With rVV10, we obtain for SnAs4Se7 [P-3m1, No. 164] a volume of 24.8 Å³/atom. Calculations on In4Ga2P3As3 [P3m1] (at 4 GPa) with HSE06 yield a volume of 23.9 Å³/atom. With r2SCAN+rVV10, we obtain for ordered ZrS1.25Se0.75 [Pm, No. 6] a volume of 24.0 Å³/atom. Calculations on infinite-layer CaCuO2 (-1.5% uniaxial strain parallel to [110]) with LDA yield a volume of 11.0 Å³/atom.